First-principles data

free-standing (001) slab of tetragonal (P42/nmc) ZrO2 with 6 cation layers, Miller indices referred to a 3.6 × 3.6 × 5.2 Å cell, 2 HCl adsorbed per 26 Å² surface cell on each side; r2SCAN+rVV10 (remark: not checked against measurements); surface energy (mean of both faces, relative to the crystal and free HCl at 0 K): -0.19 J m-2; energy measured from the monoclinic (P21/c) bulk and a reservoir of free HCl at 0 K: 10.2 meV per cation; bulk energy difference ΔE, parent phase minus monoclinic (P21/c) phase: 60.9 meV per cation; binding energy per adsorbed HCl relative to the pristine film (negative for favorable binding): -1.482 eV
cleavage of free ZrCl2Br⁺ into ZrCl2 and Br with the charge retained on the Br fragment; ωB97M-V//ωB97X-D3(BJ) (remark: not checked against measurements); dissociation energy at 0 K: 8.39 eV
non-crystalline SiO2 carrying 4.1 OH per nm² of surface, C atom (in C3H9O3Si; bonded to 3 H and O; one of 3 alike) of the adsorbed product of the step O-H* + SiPh(OMe)3 → O-Si(OMe)3* + C6H6, surface coverage 0.69 nm⁻²; HSE06 ΔSCF on r2SCAN+rVV10 geometries (remark: its lab check passed, but had no case like this; one small patch, and a learned potential made the glass; the surface is metastable, as it has a lower form; the product may have lower forms); C 1s core-electron binding energy (CEBE) from the adsorbate-free substrate's vacuum level on a scale anchored to one measured line: 292.26 eV
non-crystalline SiOCN with 11 atom % H (represented by Si40O40N18C10H14), reaction Si-O + H2 → Si-H + H-O of one molecule with one Si-O bond, site selected as typical, Si–O distance 1.63 Å, first shell of 3 O and 1 C for the attacked Si and 2 Si for the leaving O, Si–O–Si = 160°; rev-vdW-DF2 on r2SCAN+rVV10 geometries (remark: the same calculation in r2SCAN+rVV10 missed its lab check on reaction energies; the glass is a bond-switching model); overall reaction energy from the free gas molecule and guest-free glass to the product (negative if downhill): 2.18 eV
Pt(MeCp)Me3 adsorbed on bare Pt(111), adsorbed as the whole molecule, 0.94 per square nanometre; rev-vdW-DF2 (remark: the same calculation in r2SCAN+rVV10 missed its lab check; partly dissociated, with a bond stretched by over 18%); E_ad (negative values indicate attraction to the surface): -1.30 eV
a-InGaZnO (In:Ga:Zn = 1:2:1), O atom (neighbours Ga at 1.89 Å (which has 4 O), Zn at 1.99 Å (4 O), Ga at 1.99 Å (4 O), In at 2.29 Å (5 O); 2.43 Å from the defect) at interstitial H (charge -1; as H on metal; nearest metals Ga at 1.7 Å, In at 2.1 Å, In at 2.4 Å, Zn at 2.8 Å and In at 3.0 Å); r2SCAN (remark: not checked against measurements; a learned potential made the glass; usually not the lowest form at this charge; includes a lasting rearrangement of the glass; without the cell's charged background, about 0.2 eV higher per unit of positive charge; with the core hole its sign may differ); initial-state O 1s binding energy relative to the average for oxygen in the defect-free film: -0.19 eV; initial-state chemical shift of the O 1s XPS binding energy from the same atom's defect-free value: -0.61 eV
InGaZnO4 in non-crystalline form, one He atom, in the ring of 3 Ga, 2 In, 1 Zn and 6 O atoms forming one cell's bottleneck, centered 1.22 Å from the closest atom of the undeformed glass, with a closest contact of 2.02 Å between He and O; transition-state theory on r2SCAN+rVV10 (remark: not checked against measurements; a learned potential made the glass; bonds of the glass change; uncertain by an order of magnitude or more; a real film may be far more permeable); log10 of that cell's dilute-gas permeability in mol/(m s Pa) at 25 °C: -39.3; log10 of that cell's dilute-gas permeability in mol/(m s Pa) at 200 °C: -29.7; log10 of that cell's dilute-gas permeability in mol/(m s Pa) at 400 °C: -24.9
gaseous SbO2(OH), name: hydroxodioxoantimony; ωB97M-V without VV10//ωB97X-D3(BJ); electric dipole moment: 2.24 D
gas-phase ion-pair formation e⁻ + Si(OH)2(OEt) → Si(OH)(OEt)⁺ + OH⁻ + e⁻; PBE0-D3(BJ)//ωB97X-D3(BJ) (remark: not checked against measurements); thermochemical threshold at 0 K: 10.34 eV
wurtzite-type AlN with scandium substituted on 41.7% of the cation sites, (0001) film, 0% biaxial strain, one Al28Sc20N48 SQS; PBEsol (remark: not checked against measurements); longitudinal wave velocity along the c axis at constant electric displacement: 7.93 km s⁻¹
RuAl(110) (clean surface), Cl atom (bonded to S, and to Ru of the surface) of intact adsorbed SOCl2, surface coverage 1.00 nm⁻²; RPBE ΔSCF on r2SCAN+rVV10 geometries (remark: not checked against measurements; partly dissociated, with a bond stretched by over 18%; at best metastable, as a reacted form is lower); chemical shift of the chlorine 2p3/2 binding energy relative to chlorine bonded to sulfur in SOCl2 vapour, corrected by adding the work function of the adsorbate-free surface: -3.67 eV
indium zinc oxide (amorphous, 1 In per 5 Zn), O atom (bonded to 1 In and 3 Zn; 3.09 Å from the defect) at an O vacancy holding one H (charge +1; as H on metal; the missing O was bonded to 4 Zn; nearest metals Zn at 1.8 Å, Zn at 1.8 Å, Zn at 2.4 Å, Zn at 2.9 Å and Zn at 3.1 Å); LAK on r2SCAN geometries (remark: such values missed their lab check; a learned potential made the glass); ¹⁷O quadrupole coupling C_Q (eQV_zz/h): -2.44 MHz